{"formula": "LiH2I", "sg": "P2_1/m, monoclinic", "case": "under biaxial strain of -0.75% in the (001) plane", "xc": "r²SCAN+D3(BJ)", "calculated bandgap energy [eV]": 5.11}
{"formula": "W2MoAl7Co", "sg": "Cm", "xc": "HISS", "calculated bandgap energy [eV]": 0.00}
{"formula": "HfC12", "sg": "Fm-3m", "case": "on the lattice of HfB12", "xc": "HSE06", "calculated bandgap energy [eV]": 0.00}
{"formula": "WTaSi2C4", "sg": "P3m1, trigonal", "xc": "HSE06", "calculated bandgap energy [eV]": 0.00}